First-principles data

1. NiAu, (001)-oriented film, about 14 Å thick: hybrid DFT (HSE06) total magnetic moment per atom 0.38 μB per atom
2. GdVO3 (space group Pnma), (100) surface, 5.6 Å film: DFT (PBEsol) (remark: not the ground state) total magnetic moment per atom 1.79 μB per atom
3. RhNi3 (space group Pm-3m): hybrid DFT (HSE06) total magnetic moment per atom 1.04 μB per atom
4. LiFeSn2O6 (space group C2/c, monoclinic), (001)-oriented surface, 5.5 Å film: hybrid DFT (HSE06) (remark: not the ground state) total magnetic moment per atom 0.50 μB per atom
5. Pt2NiZn (space group I4/mmm, tetragonal), (100)-oriented surface, 3.9 Å film: r²SCAN+SOC total magnetic moment per atom 0.31 μB per atom
6. CoNi (space group P-3m1, trigonal), (10-11)-oriented surface, 8.2 Å film: hybrid DFT (HSE06) (remark: doubtful: the cells may be in different spin or electronic states, so their differences needn't come from the stated change) total magnetic moment per atom 1.44 μB per atom
7. UCuPO (space group P4/nmm), (100) surface, 5.6 Å film: DFT (r2SCAN) total magnetic moment per atom 0.51 μB per atom
8. EuPtGe (space group P213, cubic), (001)-oriented surface, 9.7 Å film: hybrid DFT (HSE06) total magnetic moment per atom 2.36 μB per atom
9. YFe4Sn6 (space group I-42m, tetragonal), (001)-oriented surface, 4.7 Å film: BEEF-vdW total magnetic moment per atom 0.99 μB per atom
10. Nb3Mo2CrC6 (space group C2/m, monoclinic): hybrid DFT (HSE06) total magnetic moment per atom 0.11 μB per atom
11. Ir2Co3Ag (space group P3m1), (11-20) surface, 5.3 Å film: hybrid DFT (HSE06) (remark: doubtful: the run may have ended in a false, metastable or unconverged electronic or spin state) total magnetic moment per atom 1.28 μB per atom
12. EuIrSn2 (space group Cmcm, orthorhombic), (010)-oriented surface, 16.5 Å film: HISS total magnetic moment per atom 1.76 μB per atom
13. Fe3Al2 (space group Fdd2), (010) surface, 12.3 Å film: DFT (r2SCAN) (remark: doubtful: the cells may differ in a second way, such as a distortion that only some of them made, so their differences needn't come from the stated change) total magnetic moment per atom 1.36 μB per atom
14. Ru3Co3Ni2Al4 (space group P2/m, monoclinic), (100)-oriented surface, 12.1 Å film: hybrid DFT (HSE06) total magnetic moment per atom 0.53 μB per atom
15. Fe6IrAl (space group C2/m, monoclinic): hybrid DFT (HSE06) total magnetic moment per atom 2.28 μB per atom
16. DyAgCu3Au (space group Cm, monoclinic): DFT (PBEsol) total magnetic moment per atom 0.80 μB per atom
17. Co3Ni (space group Pm-3m, cubic), (111)-oriented surface, 4.0 Å film: DFT (PBEsol) (remark: doubtful) total magnetic moment per atom 1.43 μB per atom
18. La2ZnVO6 (space group R-3, rhombohedral), (11-20)-oriented surface, 5.6 Å film: hybrid DFT (HSE06) total magnetic moment per atom 0.10 μB per atom
19. SrFeCoSi2 (space group I-4m2, tetragonal), (100)-oriented surface, 7.9 Å film: hybrid DFT (HSE06) total magnetic moment per atom 0.60 μB per atom
20. CoAg2Al2 (space group R3m), (11-20) surface, 5.6 Å film: DFT (PBEsol) total magnetic moment per atom 0.25 μB per atom
21. FePt4 (space group R-3m, rhombohedral), (10-11)-oriented surface, 7.1 Å film: DFT (PBEsol) total magnetic moment per atom 0.65 μB per atom
22. CoPd (space group R-3m, rhombohedral), (0001)-oriented surface, 8.4 Å film: GAM total magnetic moment per atom 1.08 μB per atom
23. MnAu2Zn (space group Fm-3m, cubic), (110)-oriented surface, 6.6 Å film: r²SCAN+rVV10 total magnetic moment per atom 1.13 μB per atom
24. cobalt monogermanide (space group Pnma, orthorhombic), (100)-oriented surface, 13.4 Å film: DFT (PBEsol) total magnetic moment per atom 0.23 μB per atom